Relaxed structures from a DFT study of ZnEt2 adsorbed on bare rutile GeO2(110)

They can include metastable forms and reference structures, such as a clean host or a free molecule. Learned potentials proposed many of the starting structures, and made any amorphous part.

A slab (C4Ge48H10O96Zn), relaxed in r2SCAN+rVV10 with the first 72 atoms held:
159
Lattice="10.6193 0 0 3.3333 10.0826 0 0 0 36" pbc="T T F"
O 6.471 0.84 5
O 8.796 2.521 5
O 11.121 4.201 5
O 2.828 5.881 5
O 5.153 7.562 5
O 7.479 9.242 5
Ge 5.308 0 6.067
Ge 7.633 1.681 6.067
Ge 9.959 3.361 6.067
Ge 12.284 5.041 6.067
Ge 3.99 6.722 6.067
Ge 6.316 8.402 6.067
O 8.778 0.096 6.162
O 4.163 1.584 6.163
O 11.103 1.776 6.162
O 6.489 3.264 6.163
O 2.809 3.457 6.162
O 8.814 4.944 6.163
O 5.135 5.137 6.162
O 11.139 6.625 6.163
O 7.46 6.818 6.162
O 2.846 8.305 6.163
O 9.786 8.498 6.162
O 5.171 9.986 6.163
Ge 10.618 0 6.459
Ge 2.324 1.68 6.459
Ge 4.649 3.361 6.459
Ge 6.975 5.041 6.459
Ge 9.3 6.722 6.459
Ge 11.626 8.402 6.459
O 6.47 0.84 7.44
O 8.796 2.52 7.44
O 11.121 4.2 7.44
O 2.827 5.881 7.44
O 5.153 7.561 7.44
O 7.478 9.242 7.44
O 10.617 0 8.256
O 2.323 1.68 8.256
O 4.649 3.361 8.256
O 6.974 5.041 8.256
O 9.299 6.722 8.256
O 11.625 8.402 8.256
Ge 6.47 0.84 9.282
Ge 8.795 2.52 9.282
Ge 11.121 4.2 9.282
Ge 2.827 5.881 9.282
Ge 5.152 7.561 9.282
Ge 7.478 9.242 9.282
O 8.347 0.692 9.391
O 4.593 0.988 9.39
O 10.672 2.372 9.391
O 6.918 2.668 9.39
O 2.378 4.053 9.391
O 9.244 4.349 9.39
O 4.704 5.733 9.391
O 11.569 6.029 9.39
O 7.029 7.413 9.391
O 3.276 7.71 9.39
O 9.355 9.094 9.391
O 5.601 9.39 9.39
Ge 1.161 0.84 9.512
Ge 3.486 2.52 9.512
Ge 5.811 4.201 9.512
Ge 8.137 5.881 9.512
Ge 10.462 7.562 9.512
Ge 12.788 9.242 9.512
O 10.617 -0.001 10.677
O 2.323 1.68 10.677
O 4.649 3.36 10.677
O 6.974 5.041 10.677
O 9.3 6.721 10.677
O 11.625 8.402 10.677
O 6.47 0.841 11.248
O 11.119 4.2 11.247
O 8.794 2.522 11.25
O 2.833 5.888 11.25
O 5.152 7.564 11.263
O 7.469 9.239 11.251
Ge 7.631 1.682 12.414
Ge 9.956 3.363 12.414
Ge 1.667 5.043 12.403
Ge 3.998 6.726 12.436
Ge 6.309 8.396 12.44
Ge 8.637 10.08 12.404
O 8.739 0.149 12.531
O 4.199 1.535 12.534
O 11.064 1.829 12.531
O 6.524 3.213 12.538
O 2.772 3.509 12.528
O 8.851 4.894 12.537
O 5.099 5.185 12.541
O 11.175 6.574 12.532
O 7.425 6.866 12.543
O 2.879 8.257 12.542
O 9.749 8.549 12.529
O 5.205 9.938 12.544
Ge 10.615 0.001 12.629
Ge 2.324 1.684 12.63
Ge 4.648 3.361 12.647
Ge 6.973 5.041 12.648
Ge 9.3 6.722 12.645
Ge 11.622 8.402 12.631
O 6.469 0.842 13.668
O 8.793 2.524 13.674
O 11.12 4.201 13.668
O 2.819 5.87 13.663
O 5.152 7.554 13.707
O 7.494 9.248 13.663
O 10.604 0.014 14.476
O 2.32 1.705 14.473
O 4.647 3.357 14.493
O 6.978 5.032 14.492
O 9.308 6.718 14.489
O 11.608 8.406 14.475
Ge 6.472 0.844 15.461
Ge 8.794 2.52 15.471
Ge 11.116 4.199 15.461
Ge 2.818 5.877 15.453
Ge 7.484 9.249 15.459
Ge 5.154 7.565 15.553
O 8.317 0.738 15.74
O 7.015 7.48 15.725
O 3.276 7.655 15.708
O 5.648 9.376 15.669
Ge 1.18 0.847 15.788
O 4.634 0.943 15.758
O 10.636 2.416 15.752
O 6.96 2.614 15.781
O 2.331 4.1 15.77
O 9.282 4.293 15.776
O 4.642 5.77 15.758
O 11.601 5.975 15.761
O 9.324 9.154 15.769
Ge 12.772 9.227 15.797
Ge 3.489 2.525 15.866
Ge 5.803 4.209 15.866
Ge 8.132 5.89 15.853
Ge 10.457 7.561 15.865
O 2.313 1.664 16.918
O 4.648 3.357 16.94
O 6.962 5.064 16.929
O 9.298 6.72 16.934
O 11.634 8.411 16.921
O 3.348 10.062 16.886
H 4.96 7.845 17.463
H 6.854 9.504 18.121
H 9.583 2.109 18.352
H 7.389 7.81 18.36
H 8.358 0.849 18.529
C 5.214 8.12 18.535
C 6.662 8.567 18.664
Zn 3.852 9.51 18.907
C 9.047 1.493 19.083
H 5.069 7.171 19.062
H 8.445 2.171 19.697
H 6.869 8.798 19.712
C 10.022 0.668 19.925
H 10.692 1.327 20.487
H 9.473 0.087 20.674

A slab (C4Ge48H10O96Zn), relaxed in r2SCAN+rVV10 with the first 72 atoms held:
159
Lattice="10.6193 0 0 3.3333 10.0826 0 0 0 36" pbc="T T F"
O 6.471 0.84 5
O 8.796 2.521 5
O 11.121 4.201 5
O 2.828 5.881 5
O 5.153 7.562 5
O 7.479 9.242 5
Ge 5.308 0 6.067
Ge 7.633 1.681 6.067
Ge 9.959 3.361 6.067
Ge 12.284 5.041 6.067
Ge 3.99 6.722 6.067
Ge 6.316 8.402 6.067
O 8.778 0.096 6.162
O 4.163 1.584 6.163
O 11.103 1.776 6.162
O 6.489 3.264 6.163
O 2.809 3.457 6.162
O 8.814 4.944 6.163
O 5.135 5.137 6.162
O 11.139 6.625 6.163
O 7.46 6.818 6.162
O 2.846 8.305 6.163
O 9.786 8.498 6.162
O 5.171 9.986 6.163
Ge 10.618 0 6.459
Ge 2.324 1.68 6.459
Ge 4.649 3.361 6.459
Ge 6.975 5.041 6.459
Ge 9.3 6.722 6.459
Ge 11.626 8.402 6.459
O 6.47 0.84 7.44
O 8.796 2.52 7.44
O 11.121 4.2 7.44
O 2.827 5.881 7.44
O 5.153 7.561 7.44
O 7.478 9.242 7.44
O 10.617 0 8.256
O 2.323 1.68 8.256
O 4.649 3.361 8.256
O 6.974 5.041 8.256
O 9.299 6.722 8.256
O 11.625 8.402 8.256
Ge 6.47 0.84 9.282
Ge 8.795 2.52 9.282
Ge 11.121 4.2 9.282
Ge 2.827 5.881 9.282
Ge 5.152 7.561 9.282
Ge 7.478 9.242 9.282
O 8.347 0.692 9.391
O 4.593 0.988 9.39
O 10.672 2.372 9.391
O 6.918 2.668 9.39
O 2.378 4.053 9.391
O 9.244 4.349 9.39
O 4.704 5.733 9.391
O 11.569 6.029 9.39
O 7.029 7.413 9.391
O 3.276 7.71 9.39
O 9.355 9.094 9.391
O 5.601 9.39 9.39
Ge 1.161 0.84 9.512
Ge 3.486 2.52 9.512
Ge 5.811 4.201 9.512
Ge 8.137 5.881 9.512
Ge 10.462 7.562 9.512
Ge 12.788 9.242 9.512
O 10.617 -0.001 10.677
O 2.323 1.68 10.677
O 4.649 3.36 10.677
O 6.974 5.041 10.677
O 9.3 6.721 10.677
O 11.625 8.402 10.677
O 8.794 2.52 11.247
O 7.477 9.243 11.248
O 6.469 0.841 11.25
O 11.127 4.208 11.251
O 2.828 5.883 11.263
O 5.144 7.558 11.251
Ge 5.305 0.002 12.414
Ge 7.631 1.682 12.414
Ge 9.961 3.364 12.403
Ge 1.673 5.045 12.435
Ge 3.985 6.716 12.441
Ge 6.312 8.399 12.406
O 8.739 0.149 12.532
O 4.199 1.532 12.537
O 11.066 1.829 12.528
O 6.525 3.213 12.537
O 2.774 3.505 12.541
O 8.85 4.894 12.532
O 5.1 5.186 12.543
O 11.174 6.577 12.541
O 7.424 6.868 12.53
O 2.88 8.258 12.544
O 9.747 8.551 12.531
O 5.208 9.937 12.534
Ge 10.618 0.003 12.628
Ge 2.323 1.681 12.647
Ge 4.648 3.361 12.648
Ge 6.974 5.041 12.644
Ge 9.297 6.722 12.632
Ge 11.623 8.403 12.628
O 6.466 0.843 13.673
O 8.795 2.524 13.666
O 11.114 4.191 13.665
O 2.825 5.874 13.705
O 5.169 7.567 13.665
O 7.479 9.243 13.668
O 10.617 0.023 14.471
O 2.321 1.678 14.493
O 4.653 3.351 14.491
O 6.983 5.036 14.489
O 9.285 6.727 14.476
O 11.611 8.413 14.475
Ge 6.471 0.841 15.471
Ge 8.792 2.519 15.459
Ge 11.114 4.196 15.456
Ge 2.829 5.885 15.55
Ge 5.158 7.568 15.463
Ge 7.481 9.246 15.461
O 8.315 0.734 15.728
O 4.689 5.797 15.721
O 11.574 5.976 15.719
O 3.321 7.694 15.665
O 4.634 0.934 15.778
O 10.626 2.419 15.771
O 6.959 2.611 15.779
O 2.319 4.091 15.761
O 9.277 4.295 15.761
O 6.999 7.473 15.767
Ge 10.448 7.545 15.806
O 9.325 9.143 15.755
O 5.643 9.346 15.758
Ge 12.805 9.251 15.778
Ge 1.164 0.843 15.866
Ge 3.478 2.528 15.866
Ge 5.807 4.208 15.852
Ge 8.132 5.88 15.864
O 2.323 1.676 16.94
O 4.638 3.382 16.929
O 6.973 5.038 16.932
O 9.306 6.728 16.922
O 11.643 8.39 16.885
O 13.938 10.063 16.915
H 2.674 6.182 17.497
H 4.671 7.783 18.035
H 6.745 0.049 18.303
H 5.117 6.078 18.345
H 8.252 0.954 18.493
C 2.962 6.515 18.544
C 4.436 6.883 18.626
Zn 12.324 8.004 18.892
C 7.46 0.435 19.039
H 2.777 5.612 19.135
H 6.931 1.179 19.643
H 4.677 7.158 19.656
C 11.363 9.382 19.893
H 10.561 8.882 20.445
H 12.043 9.787 20.648

A slab (C4Ge48H10O96Zn), relaxed in r2SCAN+rVV10 with the first 72 atoms held:
159
Lattice="10.6193 0 0 3.3333 10.0826 0 0 0 36" pbc="T T F"
O 6.471 0.84 5
O 8.796 2.521 5
O 11.121 4.201 5
O 2.828 5.881 5
O 5.153 7.562 5
O 7.479 9.242 5
Ge 5.308 0 6.067
Ge 7.633 1.681 6.067
Ge 9.959 3.361 6.067
Ge 12.284 5.041 6.067
Ge 3.99 6.722 6.067
Ge 6.316 8.402 6.067
O 8.778 0.096 6.162
O 4.163 1.584 6.163
O 11.103 1.776 6.162
O 6.489 3.264 6.163
O 2.809 3.457 6.162
O 8.814 4.944 6.163
O 5.135 5.137 6.162
O 11.139 6.625 6.163
O 7.46 6.818 6.162
O 2.846 8.305 6.163
O 9.786 8.498 6.162
O 5.171 9.986 6.163
Ge 10.618 0 6.459
Ge 2.324 1.68 6.459
Ge 4.649 3.361 6.459
Ge 6.975 5.041 6.459
Ge 9.3 6.722 6.459
Ge 11.626 8.402 6.459
O 6.47 0.84 7.44
O 8.796 2.52 7.44
O 11.121 4.2 7.44
O 2.827 5.881 7.44
O 5.153 7.561 7.44
O 7.478 9.242 7.44
O 10.617 0 8.256
O 2.323 1.68 8.256
O 4.649 3.361 8.256
O 6.974 5.041 8.256
O 9.299 6.722 8.256
O 11.625 8.402 8.256
Ge 6.47 0.84 9.282
Ge 8.795 2.52 9.282
Ge 11.121 4.2 9.282
Ge 2.827 5.881 9.282
Ge 5.152 7.561 9.282
Ge 7.478 9.242 9.282
O 8.347 0.692 9.391
O 4.593 0.988 9.39
O 10.672 2.372 9.391
O 6.918 2.668 9.39
O 2.378 4.053 9.391
O 9.244 4.349 9.39
O 4.704 5.733 9.391
O 11.569 6.029 9.39
O 7.029 7.413 9.391
O 3.276 7.71 9.39
O 9.355 9.094 9.391
O 5.601 9.39 9.39
Ge 1.161 0.84 9.512
Ge 3.486 2.52 9.512
Ge 5.811 4.201 9.512
Ge 8.137 5.881 9.512
Ge 10.462 7.562 9.512
Ge 12.788 9.242 9.512
O 10.617 -0.001 10.677
O 2.323 1.68 10.677
O 4.649 3.36 10.677
O 6.974 5.041 10.677
O 9.3 6.721 10.677
O 11.625 8.402 10.677
O 2.828 5.881 11.247
O 7.477 9.241 11.247
O 6.479 0.844 11.25
O 8.797 2.52 11.263
O 11.114 4.194 11.251
O 5.153 7.56 11.25
Ge 5.31 0.001 12.403
Ge 7.639 1.687 12.436
Ge 9.951 3.357 12.44
Ge 12.28 5.038 12.404
Ge 3.991 6.719 12.415
Ge 6.316 8.399 12.414
O 8.743 0.144 12.542
O 4.201 1.532 12.528
O 11.068 1.824 12.544
O 6.522 3.216 12.541
O 2.774 3.507 12.533
O 8.848 4.896 12.543
O 5.097 5.188 12.537
O 11.175 6.575 12.529
O 7.423 6.869 12.537
O 2.883 8.252 12.531
O 9.748 8.549 12.532
O 5.208 9.932 12.531
Ge 2.327 1.68 12.63
Ge 4.649 3.36 12.647
Ge 6.974 5.04 12.648
Ge 9.3 6.721 12.645
Ge 11.624 8.399 12.631
Ge 13.951 10.08 12.629
O 6.457 0.836 13.663
O 8.788 2.522 13.706
O 11.131 4.215 13.663
O 2.828 5.88 13.667
O 5.155 7.558 13.674
O 7.478 9.242 13.667
O 2.346 1.67 14.472
O 4.645 3.361 14.493
O 6.967 5.048 14.491
O 9.299 6.731 14.489
O 11.623 8.385 14.475
O 3.34 10.066 14.475
Ge 6.463 0.833 15.453
Ge 11.13 4.204 15.459
Ge 2.832 5.882 15.461
Ge 5.152 7.561 15.471
Ge 7.475 9.238 15.46
Ge 8.799 2.521 15.553
O 8.296 0.71 15.71
O 10.673 2.422 15.668
O 9.302 4.315 15.723
O 3.31 7.667 15.741
Ge 1.173 0.857 15.786
O 4.623 0.929 15.77
O 6.934 2.598 15.758
O 2.349 4.106 15.758
O 4.665 5.79 15.781
O 11.617 5.981 15.769
O 6.988 7.468 15.776
O 9.313 9.141 15.761
Ge 12.768 9.233 15.798
O 5.631 9.343 15.75
Ge 3.491 2.522 15.866
Ge 5.816 4.19 15.866
Ge 8.143 5.874 15.853
Ge 10.459 7.557 15.864
O 10.604 0.023 16.885
O 2.304 1.676 16.917
O 4.646 3.362 16.94
O 6.992 5.023 16.929
O 9.297 6.721 16.933
O 11.636 8.408 16.921
H 9.008 2.254 17.466
H 11.178 3.544 18.108
H 5.036 8.455 18.338
H 9.734 4.576 18.355
C 9.358 2.412 18.536
H 3.459 7.687 18.543
C 10.231 3.651 18.657
Zn 10.264 0.688 18.905
H 8.416 2.567 19.071
C 4.293 8.143 19.081
H 10.522 3.778 19.703
H 4.758 7.364 19.695
C 3.827 9.334 19.922
H 4.672 9.772 20.464
H 3.119 9 20.686

A slab (C4Ge48H10O96Zn), relaxed in r2SCAN+rVV10 with the first 72 atoms held:
159
Lattice="10.6193 0 0 3.3333 10.0826 0 0 0 36" pbc="T T F"
O 6.471 0.84 5
O 8.796 2.521 5
O 11.121 4.201 5
O 2.828 5.881 5
O 5.153 7.562 5
O 7.479 9.242 5
Ge 5.308 0 6.067
Ge 7.633 1.681 6.067
Ge 9.959 3.361 6.067
Ge 12.284 5.041 6.067
Ge 3.99 6.722 6.067
Ge 6.316 8.402 6.067
O 8.778 0.096 6.162
O 4.163 1.584 6.163
O 11.103 1.776 6.162
O 6.489 3.264 6.163
O 2.809 3.457 6.162
O 8.814 4.944 6.163
O 5.135 5.137 6.162
O 11.139 6.625 6.163
O 7.46 6.818 6.162
O 2.846 8.305 6.163
O 9.786 8.498 6.162
O 5.171 9.986 6.163
Ge 10.618 0 6.459
Ge 2.324 1.68 6.459
Ge 4.649 3.361 6.459
Ge 6.975 5.041 6.459
Ge 9.3 6.722 6.459
Ge 11.626 8.402 6.459
O 6.47 0.84 7.44
O 8.796 2.52 7.44
O 11.121 4.2 7.44
O 2.827 5.881 7.44
O 5.153 7.561 7.44
O 7.478 9.242 7.44
O 10.617 0 8.256
O 2.323 1.68 8.256
O 4.649 3.361 8.256
O 6.974 5.041 8.256
O 9.299 6.722 8.256
O 11.625 8.402 8.256
Ge 6.47 0.84 9.282
Ge 8.795 2.52 9.282
Ge 11.121 4.2 9.282
Ge 2.827 5.881 9.282
Ge 5.152 7.561 9.282
Ge 7.478 9.242 9.282
O 8.347 0.692 9.391
O 4.593 0.988 9.39
O 10.672 2.372 9.391
O 6.918 2.668 9.39
O 2.378 4.053 9.391
O 9.244 4.349 9.39
O 4.704 5.733 9.391
O 11.569 6.029 9.39
O 7.029 7.413 9.391
O 3.276 7.71 9.39
O 9.355 9.094 9.391
O 5.601 9.39 9.39
Ge 1.161 0.84 9.512
Ge 3.486 2.52 9.512
Ge 5.811 4.201 9.512
Ge 8.137 5.881 9.512
Ge 10.462 7.562 9.512
Ge 12.788 9.242 9.512
O 10.617 -0.001 10.677
O 2.323 1.68 10.677
O 4.649 3.36 10.677
O 6.974 5.041 10.677
O 9.3 6.721 10.677
O 11.625 8.402 10.677
O 6.47 0.841 11.248
O 11.119 4.201 11.247
O 8.794 2.522 11.251
O 2.833 5.889 11.25
O 5.152 7.564 11.263
O 7.469 9.239 11.251
Ge 7.631 1.682 12.415
Ge 9.956 3.363 12.414
Ge 1.666 5.043 12.403
Ge 3.998 6.726 12.436
Ge 6.309 8.396 12.44
Ge 8.637 10.08 12.404
O 8.739 0.149 12.531
O 4.199 1.535 12.534
O 11.064 1.829 12.531
O 6.524 3.213 12.538
O 2.772 3.509 12.528
O 8.851 4.894 12.537
O 5.099 5.185 12.541
O 11.175 6.574 12.532
O 7.425 6.866 12.543
O 2.879 8.258 12.543
O 9.749 8.549 12.529
O 5.205 9.938 12.544
Ge 10.615 0.001 12.629
Ge 2.323 1.684 12.63
Ge 4.648 3.361 12.647
Ge 6.973 5.041 12.648
Ge 9.299 6.722 12.645
Ge 11.622 8.402 12.631
O 6.469 0.842 13.668
O 8.793 2.524 13.674
O 11.12 4.201 13.668
O 2.819 5.87 13.663
O 5.152 7.554 13.707
O 7.494 9.248 13.663
O 10.604 0.014 14.476
O 2.319 1.705 14.473
O 4.647 3.357 14.493
O 6.977 5.033 14.492
O 9.307 6.718 14.489
O 11.608 8.406 14.475
Ge 6.472 0.844 15.461
Ge 8.794 2.521 15.471
Ge 11.115 4.199 15.461
Ge 2.818 5.877 15.453
Ge 7.484 9.25 15.459
Ge 5.154 7.565 15.554
O 8.317 0.738 15.739
O 7.015 7.48 15.725
O 3.275 7.655 15.708
O 5.648 9.376 15.669
Ge 1.18 0.847 15.789
O 4.634 0.943 15.758
O 10.635 2.416 15.753
O 6.96 2.614 15.782
O 2.331 4.1 15.77
O 9.282 4.293 15.776
O 4.641 5.77 15.758
O 11.6 5.975 15.761
O 9.324 9.154 15.77
Ge 12.772 9.227 15.797
Ge 3.489 2.525 15.866
Ge 5.802 4.209 15.866
Ge 8.131 5.89 15.853
Ge 10.456 7.561 15.865
O 2.313 1.665 16.918
O 4.648 3.357 16.94
O 6.962 5.064 16.929
O 9.298 6.72 16.934
O 11.634 8.411 16.921
O 3.348 10.062 16.886
H 4.955 7.844 17.46
H 6.848 9.498 18.132
H 9.556 2.091 18.356
H 7.383 7.804 18.364
H 8.341 0.821 18.531
C 5.207 8.113 18.535
C 6.655 8.559 18.67
Zn 3.843 9.501 18.907
C 9.024 1.469 19.085
H 5.06 7.162 19.056
H 8.417 2.142 19.701
H 6.859 8.785 19.72
C 10.005 0.65 19.927
H 10.671 1.313 20.489
H 9.461 0.065 20.674

A slab (C4Ge48H10O96Zn), relaxed in r2SCAN+rVV10 with the first 72 atoms held:
159
Lattice="10.6193 0 0 3.3333 10.0826 0 0 0 36" pbc="T T F"
O 6.471 0.84 5
O 8.796 2.521 5
O 11.121 4.201 5
O 2.828 5.881 5
O 5.153 7.562 5
O 7.479 9.242 5
Ge 5.308 0 6.067
Ge 7.633 1.681 6.067
Ge 9.959 3.361 6.067
Ge 12.284 5.041 6.067
Ge 3.99 6.722 6.067
Ge 6.316 8.402 6.067
O 8.778 0.096 6.162
O 4.163 1.584 6.163
O 11.103 1.776 6.162
O 6.489 3.264 6.163
O 2.809 3.457 6.162
O 8.814 4.944 6.163
O 5.135 5.137 6.162
O 11.139 6.625 6.163
O 7.46 6.818 6.162
O 2.846 8.305 6.163
O 9.786 8.498 6.162
O 5.171 9.986 6.163
Ge 10.618 0 6.459
Ge 2.324 1.68 6.459
Ge 4.649 3.361 6.459
Ge 6.975 5.041 6.459
Ge 9.3 6.722 6.459
Ge 11.626 8.402 6.459
O 6.47 0.84 7.44
O 8.796 2.52 7.44
O 11.121 4.2 7.44
O 2.827 5.881 7.44
O 5.153 7.561 7.44
O 7.478 9.242 7.44
O 10.617 0 8.256
O 2.323 1.68 8.256
O 4.649 3.361 8.256
O 6.974 5.041 8.256
O 9.299 6.722 8.256
O 11.625 8.402 8.256
Ge 6.47 0.84 9.282
Ge 8.795 2.52 9.282
Ge 11.121 4.2 9.282
Ge 2.827 5.881 9.282
Ge 5.152 7.561 9.282
Ge 7.478 9.242 9.282
O 8.347 0.692 9.391
O 4.593 0.988 9.39
O 10.672 2.372 9.391
O 6.918 2.668 9.39
O 2.378 4.053 9.391
O 9.244 4.349 9.39
O 4.704 5.733 9.391
O 11.569 6.029 9.39
O 7.029 7.413 9.391
O 3.276 7.71 9.39
O 9.355 9.094 9.391
O 5.601 9.39 9.39
Ge 1.161 0.84 9.512
Ge 3.486 2.52 9.512
Ge 5.811 4.201 9.512
Ge 8.137 5.881 9.512
Ge 10.462 7.562 9.512
Ge 12.788 9.242 9.512
O 10.617 -0.001 10.677
O 2.323 1.68 10.677
O 4.649 3.36 10.677
O 6.974 5.041 10.677
O 9.3 6.721 10.677
O 11.625 8.402 10.677
O 6.475 0.841 11.248
O 11.119 4.204 11.238
O 5.151 7.555 11.246
O 7.48 9.239 11.249
O 8.817 2.542 11.26
O 2.802 5.864 11.263
Ge 5.309 0.006 12.411
Ge 7.651 1.69 12.392
Ge 3.97 6.71 12.394
Ge 6.308 8.403 12.409
O 8.742 0.145 12.536
O 4.206 1.528 12.541
O 11.075 1.808 12.545
O 6.523 3.214 12.534
Ge 10.006 3.387 12.48
O 2.788 3.493 12.548
Ge 12.243 5.006 12.483
O 5.098 5.186 12.534
O 11.165 6.593 12.547
O 2.879 8.255 12.536
O 9.743 8.555 12.542
O 5.212 9.927 12.538
Ge 4.648 3.357 12.643
O 8.834 4.913 12.557
Ge 6.967 5.039 12.601
Ge 9.306 6.723 12.613
O 7.421 6.874 12.55
Ge 11.625 8.405 12.632
Ge 3.333 10.08 12.641
Ge 2.321 1.682 12.652
O 6.474 0.842 13.671
O 8.783 2.511 13.655
O 11.122 4.199 13.705
O 2.838 5.889 13.665
O 5.146 7.558 13.663
O 7.478 9.245 13.668
O 2.343 1.655 14.498
O 4.665 3.357 14.501
O 6.941 5.034 14.468
O 9.3 6.753 14.493
O 11.624 8.42 14.488
O 3.334 10.065 14.493
Ge 8.805 2.52 15.43
Ge 2.815 5.881 15.443
Ge 5.149 7.564 15.45
Ge 6.47 0.841 15.46
Ge 7.474 9.248 15.452
O 9.229 4.29 15.71
Ge 8.133 5.845 15.652
O 11.613 6.025 15.742
O 7.005 7.455 15.734
O 8.297 0.742 15.766
Ge 1.141 0.856 15.847
O 4.64 0.932 15.783
O 10.595 2.383 15.755
Ge 3.478 2.547 15.849
O 6.959 2.628 15.776
O 2.391 4.133 15.755
O 4.686 5.79 15.78
Ge 10.504 7.567 15.812
O 3.313 7.653 15.767
O 9.312 9.121 15.782
O 5.646 9.329 15.792
Ge 5.803 4.196 15.872
Ge 12.792 9.247 15.867
Ge 11.123 4.196 16.085
O 2.309 1.707 16.925
O 7.029 5.101 16.921
O 9.254 6.654 16.914
O 11.605 8.414 16.943
O 3.342 10.065 16.942
O 4.665 3.353 16.957
C 11.136 4.144 18.038
H 11.491 3.138 18.272
H 10.092 4.202 18.37
H 2.436 5.072 18.41
Zn 8.378 5.979 18.465
H 11.704 6.22 18.451
C 12.008 5.201 18.7
H 6.352 4.039 19.563
H 11.971 5.095 19.786
H 7.915 3.293 19.858
C 7.227 4.064 20.215
C 7.882 5.446 20.239
H 7.196 6.198 20.637
H 8.768 5.458 20.878
H 6.903 3.765 21.216

A slab (C4Ge48H10O96Zn), relaxed in r2SCAN+rVV10 with the first 72 atoms held:
159
Lattice="10.6193 0 0 3.3333 10.0826 0 0 0 36" pbc="T T F"
O 6.471 0.84 5
O 8.796 2.521 5
O 11.121 4.201 5
O 2.828 5.881 5
O 5.153 7.562 5
O 7.479 9.242 5
Ge 5.308 0 6.067
Ge 7.633 1.681 6.067
Ge 9.959 3.361 6.067
Ge 12.284 5.041 6.067
Ge 3.99 6.722 6.067
Ge 6.316 8.402 6.067
O 8.778 0.096 6.162
O 4.163 1.584 6.163
O 11.103 1.776 6.162
O 6.489 3.264 6.163
O 2.809 3.457 6.162
O 8.814 4.944 6.163
O 5.135 5.137 6.162
O 11.139 6.625 6.163
O 7.46 6.818 6.162
O 2.846 8.305 6.163
O 9.786 8.498 6.162
O 5.171 9.986 6.163
Ge 10.618 0 6.459
Ge 2.324 1.68 6.459
Ge 4.649 3.361 6.459
Ge 6.975 5.041 6.459
Ge 9.3 6.722 6.459
Ge 11.626 8.402 6.459
O 6.47 0.84 7.44
O 8.796 2.52 7.44
O 11.121 4.2 7.44
O 2.827 5.881 7.44
O 5.153 7.561 7.44
O 7.478 9.242 7.44
O 10.617 0 8.256
O 2.323 1.68 8.256
O 4.649 3.361 8.256
O 6.974 5.041 8.256
O 9.299 6.722 8.256
O 11.625 8.402 8.256
Ge 6.47 0.84 9.282
Ge 8.795 2.52 9.282
Ge 11.121 4.2 9.282
Ge 2.827 5.881 9.282
Ge 5.152 7.561 9.282
Ge 7.478 9.242 9.282
O 8.347 0.692 9.391
O 4.593 0.988 9.39
O 10.672 2.372 9.391
O 6.918 2.668 9.39
O 2.378 4.053 9.391
O 9.244 4.349 9.39
O 4.704 5.733 9.391
O 11.569 6.029 9.39
O 7.029 7.413 9.391
O 3.276 7.71 9.39
O 9.355 9.094 9.391
O 5.601 9.39 9.39
Ge 1.161 0.84 9.512
Ge 3.486 2.52 9.512
Ge 5.811 4.201 9.512
Ge 8.137 5.881 9.512
Ge 10.462 7.562 9.512
Ge 12.788 9.242 9.512
O 10.617 -0.001 10.677
O 2.323 1.68 10.677
O 4.649 3.36 10.677
O 6.974 5.041 10.677
O 9.3 6.721 10.677
O 11.625 8.402 10.677
O 8.796 2.521 11.225
O 7.486 9.241 11.247
O 6.497 0.851 11.261
O 11.098 4.185 11.262
O 2.821 5.879 11.252
O 5.154 7.557 11.254
Ge 5.323 0.017 12.393
Ge 12.27 5.023 12.397
Ge 3.988 6.715 12.418
Ge 6.316 8.405 12.411
O 8.752 0.126 12.541
O 4.2 1.534 12.535
Ge 7.679 1.716 12.475
O 11.084 1.81 12.549
O 6.51 3.229 12.54
Ge 9.914 3.322 12.475
O 2.774 3.504 12.545
O 8.842 4.915 12.544
O 5.093 5.194 12.55
O 11.17 6.578 12.547
O 7.42 6.875 12.547
O 2.889 8.245 12.538
O 5.212 9.925 12.54
Ge 2.325 1.675 12.64
Ge 4.649 3.361 12.643
Ge 6.976 5.034 12.647
Ge 9.293 6.718 12.603
Ge 11.634 8.403 12.599
O 9.751 8.543 12.553
Ge 10.617 0.002 12.653
O 6.464 0.839 13.659
O 8.794 2.522 13.688
O 11.122 4.211 13.659
O 2.82 5.879 13.675
O 5.156 7.56 13.681
O 7.478 9.247 13.663
O 2.342 1.662 14.494
O 4.648 3.354 14.498
O 6.967 5.054 14.503
O 9.289 6.715 14.492
O 11.647 8.399 14.467
O 3.348 10.048 14.506
Ge 6.485 0.858 15.433
Ge 11.114 4.177 15.431
Ge 7.474 9.248 15.448
Ge 2.832 5.871 15.465
Ge 5.161 7.551 15.468
O 10.669 2.429 15.737
Ge 10.457 7.604 15.66
O 9.32 9.136 15.708
O 8.275 0.676 15.79
Ge 1.152 0.858 15.843
O 4.641 0.921 15.787
O 6.932 2.598 15.783
O 2.338 4.103 15.763
O 9.325 4.351 15.811
O 4.676 5.785 15.779
Ge 8.142 5.84 15.829
O 11.6 5.981 15.762
O 7.025 7.456 15.785
O 3.306 7.656 15.789
O 5.641 9.319 15.788
Ge 3.489 2.513 15.865
Ge 5.823 4.168 15.859
Ge 12.787 9.253 15.859
Ge 8.809 2.502 16.18
O 10.595 0.026 16.945
O 2.331 1.661 16.939
O 4.634 3.374 16.945
O 7.002 5.022 16.943
O 9.358 6.793 16.936
O 11.577 8.323 16.918
C 8.82 2.507 18.124
H 3.043 6.501 18.306
Zn 10.714 6.788 18.285
H 8.665 1.468 18.42
H 7.947 3.096 18.409
H 10.281 4.094 18.401
H 2.444 4.831 18.401
H 10.975 2.463 18.46
C 10.103 3.061 18.724
C 2.615 5.746 18.975
C 11.958 6.264 19.649
H 3.393 5.506 19.706
H 10.03 3.089 19.814
H 11.524 5.506 20.304
H 12.174 7.142 20.262
